First-principles data

Compound	Space group	Method	Result
cesium aluminum sulfide CsAlS2	C2/c, monoclinic	r2SCAN+rVV10	density 3.09 g cm⁻³; energy relative to the most stable decomposition products -75 meV atom⁻¹; cohesion energy 4.23 eV per atom
calcium indium phosphide CaIn2P2	P63/mmc, hexagonal	DFT (r2SCAN)	density 4.44 g cm⁻³; energy relative to the most stable decomposition products -69 meV atom⁻¹; cohesion energy 3.51 eV per atom
Nd6Zn5 intermetallic	Immm, orthorhombic	DFT (r2SCAN)	density 6.83 g cm⁻³; energy relative to the most stable decomposition products 44 meV atom⁻¹; total DOS at the Fermi energy 1.02 per eV per atom
Sm4Ni3Rh	Pmm2	DFT (r2SCAN)	density 8.64 g cm⁻³; energy relative to the most stable decomposition products 5 meV atom⁻¹; total DOS at the Fermi energy 0.70 per eV per atom